DFT results

AsAuO₄ (C2/c, monoclinic), point defect Mo_As by DD-RSH-CAM => (1+/0) charge transition level above the VBM 3.49 eV, (1+/0) charge transition level below the CBM 2.16 eV, (0/1-) charge transition level above the VBM 5.01 eV, (0/1-) charge transition level below the CBM 0.64 eV
Ba₂Ga₂MgP₄ (C2/m, monoclinic), point defect Al_Mg by DFT-HSE06 => (1+/0) charge transition level above the VBM 0.90 eV, (1+/0) charge transition level below the CBM 0.01 eV